HSE06@PBE run on HfSiO4 in I41/amd finished: calculated Eg = 7.28 eV [measured: HfSiO4 (amorphous): band gap = 6.0 eV]
PBE run on trigonal ScLaO3 in P3m1, No. 156 (remark: without LO-TO splitting) finished: maximum zone-center phonon frequency (no LO-TO splitting) = 566 1/cm
PBE0 run on GeHfO3 in Amm2 finished: calculated Eg = 4.23 eV
PBE run on In3GaSbP3 in R3m finished: lowest zone-centre optic mode frequency (negative when imaginary) = 55.40 1/cm
LDA run on hexagonal V3Al3N8 in P-6, No. 174 (remark: doubtful: it includes the strain energy of another functional's geometry) finished: E_f = -1.35 eV atom⁻¹
LAK run on rhombohedral HfTiCN in R3m, No. 160 finished: mean density of states in a window of roughly ±0.2 eV centred on EF = 0.276 states/eV per atom, mean Fermi speed = 7.091 10⁵ m/s
r2SCAN run on tetragonal AlAgLa2 in P4/mmm, No. 123, under 6 GPa pressure (remark: doubtful: the average over energy may be far from the value at the Fermi level itself, and can even change the other way) finished: mean density of states in a window of roughly ±0.2 eV centred on EF = 0.750 states/eV per atom
PBEsol run on TiIrCo2Si4 in Pm, at 12 GPa finished: atomic volume = 11.7 Å3/atom
HSE06 run on SnSSe, sheet (remark: doubtful) finished: E_vac − E_VBM = 6.49 eV
PBEsol run on orthorhombic VTaN2 in Pmm2, No. 25 (remark: doubtful: it includes the strain energy of another functional's geometry) finished: E_f = -1.32 eV atom⁻¹
r2SCAN run on orthorhombic PdPtCo2 in Pmmm, No. 47, ferromagnetically ordered finished: mean density of states in a window of roughly ±0.4 eV centred on EF = 0.874 states/eV per atom, spin polarisation in the vicinity of the Fermi level = -65.42 %, maximum spin magnetic moment on a single atom = 2.155 Bohr magnetons
WC run on tetragonal GaLaSrO4 in I4mm, No. 107, under biaxial strain of +1.5% in the (110) plane, other dimensions fixed finished: calculated smallest direct gap = 3.440 eV